{"formula": "LiNbO3-type lithium tantalate", "case": "substitutional Bi on the Li site (Bi_Li), under the most favourable growth conditions for the dopant, Δμ_Bi = 0 eV and Δμ_Li = -2.63 eV relative to the elemental phases", "xc": "r2SCAN with HSE06 band edges", "remark": "not checked against measurements", "formation energy with Fermi level at valence band top (charge +3) [eV]": -6.63, "formation energy with Fermi level at valence band top (charge +2) [eV]": -5.05, "formation energy with Fermi level in mid gap [eV]": 0.39}
{"formula": "a-Ga-Zn-O (cation ratio Ga:Zn = 1:1)", "case": "O atom (bonded to 2 Ga and 2 Zn; 2.43 Å from the defect) at an O vacancy (charge +2; the missing O was bonded to 4 Zn; nearest metals Zn at 2.3 Å, Zn at 2.5 Å, Zn at 2.7 Å, Zn at 2.7 Å and Ga at 3.3 Å)", "xc": "LAK on r2SCAN geometries", "remark": "such values missed their lab check; a learned potential made the glass", "quadrupole coupling C_Q of ¹⁷O [MHz]": 2.70}
{"formula": "a-Ga-Zn-O (cation ratio Ga:Zn = 1:2)", "case": "O atom (neighbours Zn at 1.92 Å (which has 3 O), Zn at 1.98 Å (4 O), Zn at 1.99 Å (4 O), Zn at 2.04 Å (4 O)), quenched structure 7, no defects", "xc": "r²SCAN", "remark": "not checked against measurements; a learned potential made the glass", "initial-state O 1s binding-energy shift (relative to its element's mean in the defect-free film) [eV]": 0.44}
{"formula": "antipolar orthorhombic (Pbca) HfO2 with La on 6.25% of the cation sites and Ta on 6.25% of the cation sites", "case": "clamped to the polar phase's (001) plane at 0% biaxial strain, in its own lowest orientation, one quasi-random Hf28La2Ta2O64 cell", "xc": "PBEsol", "remark": "not checked against measurements", "shortest edge of the pseudocubic cell [Å]": 5.032, "middle edge of the pseudocubic cell [Å]": 5.057, "longest edge of the pseudocubic cell [Å]": 5.251}
{"formula": "N/Ag(111) with 4.6 N atoms nm⁻² adsorbed on the originally clean surface", "case": "in-plane supercell area: 0.86 nm2", "xc": "r2SCAN+rVV10", "remark": "a rebuilt layer, which a real surface needn't reach; this method missed its lab check on level shifts", "work function [eV]": 4.79, "change in work function from the unmodified surface [eV]": 0.29}
{"formula": "cluster of 4 Re atoms on the bare ZrN(100) surface", "case": "non-reacted adsorption configuration", "xc": "r2SCAN+rVV10", "remark": "this method missed its lab check", "energy of the heaped or upright form less the flat-lying form [eV]": 0.99}
{"formula": "a-Ga-Zn-O (cation ratio Ga:Zn = 5:1)", "case": "O atom (bonded to 2 Ga and 1 Zn; to 3 Ga without the defect; 2.73 Å from the defect) at an O vacancy (charge +2; the missing O was bonded to 3 Ga; nearest metals Ga at 2.1 Å, Ga at 2.6 Å, Ga at 2.7 Å, Ga at 2.9 Å and Ga at 3.8 Å)", "xc": "LAK on r2SCAN geometries", "remark": "such values missed their lab check; a learned potential made the glass; includes a lasting rearrangement of the glass", "quadrupole coupling C_Q of ¹⁷O [MHz]": -5.44}
{"formula": "amorphous In-Zn oxide (In:Zn = 1:3)", "case": "O atom (bonded to 1 In and 3 Zn; 3.36 Å from the defect) at an O vacancy (charge 0; the missing O was bonded to 4 Zn; nearest metals Zn at 1.2 Å, Zn at 1.5 Å, Zn at 2.6 Å, Zn at 3.0 Å and Zn at 3.0 Å)", "xc": "r²SCAN", "remark": "such values missed their lab check; a learned potential made the glass; it may ionize in a larger cell; includes a lasting rearrangement of the glass", "quadrupole coupling C_Q of ¹⁷O [MHz]": -3.38, "field-gradient asymmetry η": 0.46}
{"formula": "hydroxylated m-ZrO2(-111) slab with 4.5 bridge-bonded OH per nm² of surface", "case": "surface O atom (bonded to Zr, and to Ti of the adsorbate; 0.8 Å above the adsorbate-free surface's top heavy atom) beside the adsorbed product of the step O-H* + TiCl4 → O-TiCl3* + HCl, surface coverage 0.75 nm⁻²", "xc": "HSE06 ΔSCF on r2SCAN+rVV10 geometries", "remark": "its lab check passed, but had no case like this; the product may have lower forms", "core-level O 1s binding energy (from the vacuum level of the adsorbate-free surface, calibrated to one measured line) [eV]": 534.92, "core-level O 1s binding-energy shift (relative to the substrate's own line) [eV]": 0.28}
{"formula": "Ge(110), with one H on each top Ge atom", "case": "etch step (*Ge)(*GeH)Ge(OH)2 + H2O(g) + H2O(g) → (*GeH)Ge(OH)3 + *GeH + H2O(g) (H2O breaking the Ge-Ge back bond, with a second H2O as the proton's relay; once the site has reacted with 1 H2O), 1.36 nm² cell", "xc": "transition-state theory on HSE06-D3(BJ)//r2SCAN+rVV10", "remark": "r2SCAN+rVV10 missed its lab check on barriers", "log10 of the rate constant of crossing the barrier in s⁻¹ (from the adsorbed state, 25 °C)": -4.0, "log10 of the rate constant of crossing the barrier in s⁻¹ (from the adsorbed state, 250 °C)": 3.2, "log10 of the rate constant of crossing the barrier in s⁻¹ (from the adsorbed state, 600 °C)": 7.1}
{"formula": "bare Ir(111) surface", "case": "band of the symmetric Ir-O stretch of O bonded to three Ir (one mode per cell) at the reacting site after the step OH* → O* + H* (earlier: OH is adsorbed alone), slab model with a cell area of 1.0 nm²", "xc": "rev-vdW-DF2", "remark": "such values missed their lab check in r2SCAN+rVV10; the product may have lower forms", "harmonic wavenumber [cm-1]": 519}
{"formula": "gas-phase dissociative attachment (e + Cr(CO)4(N2) → N2 + Cr(CO)4⁻)", "xc": "ωB97M-V//ωB97X-D3(BJ)", "remark": "not checked against measurements", "thermochemical threshold energy at 0 K [eV]": -0.71}
{"formula": "CH3O adsorbed on Mo(110) precovered with 5.3 Cl per nm²", "case": "1.12 nm² cell", "xc": "rev-vdW-DF2", "remark": "this method missed its lab check on clean surfaces", "formation energy (against CH4(g), H2O(g) and H2(g)) [eV]": -0.12, "change in adsorption energy from the clean surface (positive if weaker) [eV]": 0.41}
{"formula": "HfSiO4", "sg": "I41/amd", "case": "La on Hf's site next to P on Si's site, in its lowest form at each charge", "xc": "DD-r2SCAN", "remark": "not checked against measurements", "lowest principal value of the elastic dipole (positive if it expands the crystal) (charge 0) [eV]": 20.4, "middle principal value of the elastic dipole (positive if it expands the crystal) (charge 0) [eV]": 25.5, "highest principal value of the elastic dipole (positive if it expands the crystal) (charge 0) [eV]": 25.7}
{"formula": "amorphous In-Ga-Zn oxide (In:Ga:Zn = 2:1:1)", "case": "O atom (bonded to 2 In and 1 Ga; 2.74 Å from the defect) at an O vacancy with one H 3.1 Å away (charge -1; as H on metal; the missing O was bonded to 1 Ga and 2 Zn; the metals nearest to the vacant site are Zn at 1.6 Å, Ga at 1.6 Å, Zn at 2.2 Å, Zn at 2.6 Å and In at 3.3 Å)", "xc": "r²SCAN", "remark": "not checked against measurements; a learned potential made the glass; the structure isn't a minimum in HSE06; it may ionize in a larger cell; metals trap two of the electrons, and in HSE06 such forms are almost never as stable as charge +1; without the cell's charged background, about 0.2 eV higher per unit of positive charge; with the core hole its sign may differ", "initial-state O 1s binding-energy shift (relative to its element's mean in the defect-free film) [eV]": -0.19, "initial-state O 1s binding-energy shift (relative to the same atom without the defect) [eV]": -0.04}
{"formula": "H3O⁺-mediated Ta–O bond hydrolysis in TaO(OH)2–OTaO(OH)2 (Ta2O5 cluster model) in aqueous solution", "case": "reactants plus 4 explicit H2O, etchant conc. 1 M, hydrolysis route", "xc": "ωB97M-V/C-PCM//B3LYP-D4", "remark": "this method missed its lab check; the metal has fewer neighbors than in many solids, so may react far more easily than its film; the metal may hold too few waters; ωB97M-V's barriers on metals are below measured ones; forms with a further bridge, which can be much lower, were left out", "Gibbs energy barrier at 25 °C (largest rise from the reactants or any minimum reached first) [kJ/mol]": 86.1, "log10 of the Eyring rate per bond in s⁻¹ (25 °C, 1 mol/L of etchant)": -2.3}
{"formula": "SiHBr* scission to SiBr* + H* on Si-terminated ZrSi2 (021) (axis convention c < a < b)", "xc": "RPBE//rev-vdW-DF2", "activation barrier from the adsorbed reactant [eV]": 0.29}
{"formula": "shorted metal/ferroelectric/metal capacitor with P4mm BaTiO3 (001) on SrO-ended SrRuO3(001) (bottom) and under SrO-ended SrVO3(001) (top)", "case": "17 cation planes thick, ending in TiO2, cubic perovskite SrRuO3 and cubic perovskite SrVO3 strained to fit the film, abrupt single-domain model, polarized away from the top interface, reached by spontaneous reversal from the opposite polarity, planes counted from the interface that the polarization points away from", "xc": "r2SCAN+rVV10", "remark": "not checked against measurements", "out-of-plane polar cation-anion offset in cation plane 7 [Å]": 0.12, "out-of-plane polar cation-anion offset in cation plane 8 [Å]": 0.11, "out-of-plane polar cation-anion offset in cation plane 9 [Å]": 0.12, "out-of-plane polar cation-anion offset in cation plane 10 [Å]": 0.11, "out-of-plane polar cation-anion offset in cation plane 11 [Å]": 0.12, "out-of-plane polar cation-anion offset in cation plane 12 [Å]": 0.11}
{"formula": "interstitial H in amorphous In-Mg-O with an In/Mg atomic ratio of 5/1", "case": "site-averaged", "xc": "HSE06", "remark": "a learned potential made the glass; not checked against measurements", "lowest single-hop barrier (charge +1, the proton moves to another O) [eV]": 0.63}
{"formula": "O vacancy in amorphous Ga–Zn–O with a cation ratio Ga:Zn of 1:5", "case": "150-atom model no. 6", "xc": "HSE06", "remark": "a learned potential made the glass; not checked against measurements; the RPA puts such levels lower in energy", "transition level below conduction band (+2/0, between each charge's most stable site) [eV]": -0.23}
{"formula": "protonolysis reaction Ta(CH3O)Cl4(g) + CH3OH(g) → Ta(CH3O)2Cl3(g) + HCl(g)", "xc": "ωB97X-D3(BJ)", "reaction entropy at 298 K and 1 bar [J/(mol K)]": -27.6, "zero-point contribution to the reaction enthalpy [kJ/mol]": -9.2}
{"formula": "monoclinic (P21/c) HfO2 with S on 6.25% of the anion sites", "case": "relaxed lattice, Hf32O60S4 simulation cell", "xc": "HSE06 on r2SCAN+rVV10 geometries", "remark": "not checked against measurements", "computed band gap (counting any defect levels) [eV]": 3.80}
{"formula": "a parallel bilayer of GaS sliding from AbbA BccB to AbbA CaaC stacking", "case": "under a vertical pressure of 2 GPa, sites lettered from the bottom, anions in capitals", "xc": "LDA", "remark": "the same calculation in r2SCAN+rVV10 missed its lab check", "width of a shear domain wall (Frenkel-Kontorova model) [nm]": 2.89}
{"formula": "monoclinic HfO2", "sg": "P21/c", "case": "Ca on Hf's site next to F on O's site, charge 0, spin 1/2, on the O site with 3 Hf at a mean 2.08 Å, about C1 symmetry, nucleus: Hf with 7 O at 2.04 to 2.24 Å, 3.19 Å from the atom with the most spin", "xc": "r2SCAN on HSE06 geometries", "remark": "this charge is never the stable one", "net spin on the atom (in its Voronoi cell) [electrons]": -0.003}
{"formula": "Co(CH2CHCH2)(CO)* dissociation into Co(CH2CHCH2)* and CO* on the Co/Si-terminated CoSi2(110) surface", "xc": "RPBE//rev-vdW-DF2", "remark": "this method puts whole depositions too far uphill", "reaction energy (each species adsorbed separately) [eV]": -1.06}
{"formula": "AgCl (bulk)", "sg": "Fm-3m", "case": "etch reaction AgCl(s) + HBr(g) → AgBr(g) + HCl(g)", "xc": "ωB97M-V//r2SCAN+rVV10", "remark": "only r2SCAN+rVV10 has a lab check's verdict", "overall reaction energy per atom removed [eV]": 2.04}
{"formula": "SiO2(101) (α-cristobalite, single SiOH: 4.9 nm⁻²)", "case": "N atom (in a molecule with no bond to the surface; bonded to 2 C and Zr; one of 4 alike) of intact adsorbed Zr(NMe2)4, surface coverage 0.61 nm⁻²", "xc": "r2SCAN ΔSCF on r2SCAN+rVV10 geometries", "remark": "its lab check passed, but had no case like this; at best metastable, as a reacted form is lower", "core-level N 1s binding energy (from the vacuum level of the adsorbate-free surface, calibrated to one measured line) [eV]": 403.52}
{"formula": "Si0.5Ge0.5(100) surface with OH bound to the Si atom and H to the Ge atom of each dimer, on alternating sides of the row", "case": "W atom (in F5W; bonded to 5 F, and to O of the surface) of the adsorbed product of the step O-H* + WF6 → O-WF5* + HF, surface coverage 0.82 nm⁻²", "xc": "r2SCAN ΔSCF on r2SCAN+rVV10 geometries", "remark": "its lab check passed, but had no case like this; one random arrangement of the alloy; its calibration, in a metal, may not carry over; the product may have lower forms; less sure, as electrons probably drifted into a level that the hole pulls down; functionals disagree widely; less sure for a transition metal in a compound", "core-level W 4f7/2 binding energy (from the vacuum level of the adsorbate-free surface, calibrated to one measured line) [eV]": 40.22}
{"formula": "polar orthorhombic (Pca21) Hf0.5Zr0.5O2 with Al on 6.25% of the cation sites and F on 3.12% of the anion sites", "case": "cell and ions relaxed to zero stress, single Hf15Zr15Al2O62F2 SQS cell", "xc": "r²SCAN", "remark": "not checked against measurements", "lattice constant a [Å]": 5.281, "lattice constant b [Å]": 5.027, "lattice constant c [Å]": 5.071}
{"formula": "clean 2×1-reconstructed Si(001) surface", "case": "band of the bend of CH bonded to three Si (mixed with the scissor of AsH2 bonded to Si; 3 modes per cell) at the reacting site after the step AsH3(g) → AsH2* + H* (at the two atoms of one dimer (bare Si and bare C)), slab model with a cell area of 2.4 nm²", "xc": "rev-vdW-DF2", "remark": "the product may have lower forms", "harmonic wavenumber (intensity-weighted mean) [cm-1]": 930}
{"formula": "dissociation of adsorbed Al(C2H5)Cl2 into Al(C2H5)Cl* and Cl* on Al-terminated ZrAl3(110) (D0₂₃ structure)", "xc": "optB88-vdW//rev-vdW-DF2", "remark": "the same calculation in rev-vdW-DF2 missed its lab check", "activation barrier from the adsorbed reactant [eV]": 0.13, "energy of the transition state relative to the gas-phase reactant [eV]": -1.88}
{"formula": "ZrSiO4", "sg": "I41/amd", "case": "N on O's site, net spin 0 μB at charge +5 and 1 μB at charge +4, in a metastable form at charge +4", "xc": "HISS", "remark": "it has rearranged away from the named sites; the same atoms are lower as another defect; an unsure charge correction; one vibration describes it poorly; such barriers missed their lab check, and real ones can be far lower", "classical capture barrier from the configuration-coordinate curves (hole capture at charge +4) [eV]": 0.91}